DFT results

When CdMn2GeO6 (P-3m1) is calculated with PBEsol, the density is 5.846 g/cm³, the mean distance to the nearest neighbour is 1.928 Å, the lattice constant a is 3.302 Å, the lattice constant c is 11.76 Å and the mean distance from the Ge site to its 8 nearest neighbours is 2.253 Å.

When δ′-dititanium nitride (+0.75% biaxial strain in the (001) plane) is calculated with PBE, the lattice constant a is 4.180 Å, the lattice constant c is 8.834 Å, the density is 4.724 g/cm³, the mean distance to the nearest neighbour is 2.046 Å, the shortest distance from Ti to its first shell of neighbours is 2.046 Å and the longest distance from Ti to its first shell of neighbours is 2.096 Å. Experiment gives unstrained Ti2N (P42/mnm) a density of 4.91 g/cm³ (X-ray density). Experiment gives unstrained Ti2N (δ', I41/amd) a = 4.14, c = 8.805 Å (298 K, nominal composition, outside single-phase range).

When tetragonal CdSnO₂ (P4/nmm) is calculated with LDA, the volume is 19.0 Å³/atom.

When tetragonal Ta₅Co₁₁ (P4mm) is calculated with EAM (force field) (remark: without LO-TO splitting), the highest zone-center phonon is 280 cm-1.